First-principles data

trigonal Ag3AlGa2S6 [P31m]; r²SCAN+D3(BJ) (remark: doubtful: it includes the strain energy of another functional's geometry); energy of mixing from AgAlS2 and AgGaS2 in the P3m1 structure 1.707 meV/atom